Calculated properties

Formula & Symmetry & Functional & Result \\
\hline
Sc$_2$Pd$_3$Cu$_3$ & Pmmm, #47 & r2SCAN meta-GGA & mean Sc Bader volume 9.9 Å^3; mean Pd Bader volume 18.7 Å^3; mean Cu Bader volume 14.3 Å^3 \\
Y$_6$Te$_5$Se & C2/m, #12 & r2SCAN+rVV10 & mean Y Bader volume 17.2 Å^3; mean Te Bader volume 40.5 Å^3; mean Se Bader volume 32.5 Å^3 \\
RbGdAgTe$_3$ & Cmcm, #63 & r2SCAN+rVV10 & mean Rb Bader volume 28.7 Å^3; mean Ag Bader volume 22.8 Å^3; mean Gd Bader volume 18.4 Å^3; mean Te Bader volume 44.4 Å^3 \\
La5In2Se2 & Cmce & r2SCAN+rVV10 & mean La Bader volume 26.4 Å^3; mean In Bader volume 36.3 Å^3; mean Se Bader volume 32.9 Å^3 \\
yttrium molybdate (Y$_2$Mo$_3$O$_{12}$) & C2/c, #15 & r2SCAN meta-GGA & mean Y Bader volume 12.2 Å^3; mean Mo Bader volume 9.6 Å^3; mean O Bader volume 14.3 Å^3 \\
RbTa(PO$_4$)$_2$ & C2/m, #12 & r2SCAN meta-GGA & mean Rb Bader volume 27.6 Å^3; mean Ta Bader volume 8.8 Å^3; mean P Bader volume 2.9 Å^3; mean O Bader volume 17.0 Å^3 \\
Sc$_2$CuIn$_3$ & Pmm2, #25 & r2SCAN meta-GGA & mean Sc Bader volume 13.4 Å^3; mean Cu Bader volume 19.4 Å^3; mean In Bader volume 26.5 Å^3 \\
V5MoRu4 & P4/mmm & r2SCAN meta-GGA & mean V Bader volume 9.5 Å^3; mean Mo Bader volume 16.8 Å^3; mean Ru Bader volume 17.8 Å^3 \\
Li$_3$Y$_3$ZrSe$_8$ & R-3m, #166 & r2SCAN meta-GGA & mean Li Bader volume 4.0 Å^3; mean Y Bader volume 15.0 Å^3; mean Zr Bader volume 13.4 Å^3; mean Se Bader volume 36.6 Å^3 \\
Mg$_{11}$Ni$_4$Sn$_9$ & Cmmm, #65 & r2SCAN meta-GGA & mean Mg Bader volume 7.0 Å^3; mean Ni Bader volume 23.7 Å^3; mean Sn Bader volume 35.0 Å^3 \\
Ra$_2$PoO$_5$ & C2/c, #15 & r2SCAN meta-GGA & mean Ra Bader volume 27.5 Å^3; mean Po Bader volume 12.3 Å^3; mean O Bader volume 15.4 Å^3 \\
Co2HfAl & Fm-3m & r2SCAN meta-GGA & mean Co Bader volume 17.0 Å^3; mean Hf Bader volume 12.7 Å^3; mean Al Bader volume 8.1 Å^3 \\
AcIO$_4$ & P2$_1$/c, #14 & r2SCAN meta-GGA & mean Ac Bader volume 21.3 Å^3; mean I Bader volume 15.0 Å^3; mean O Bader volume 14.3 Å^3 \\
CaIr & P63/mmc & r2SCAN meta-GGA & mean Ca Bader volume 14.6 Å^3; mean Ir Bader volume 33.8 Å^3 \\
C$_{16}$H$_{10}$N$_4$O$_5$ & C2/c, #15 & r2SCAN+rVV10 & mean C Bader volume 8.7 Å^3; mean H Bader volume 4.2 Å^3; mean O Bader volume 16.2 Å^3; mean N Bader volume 13.3 Å^3 \\
La$_8$CoRh$_5$ & I-4, #82 & r2SCAN meta-GGA & mean La Bader volume 23.6 Å^3; mean Co Bader volume 25.1 Å^3; mean Rh Bader volume 29.0 Å^3 \\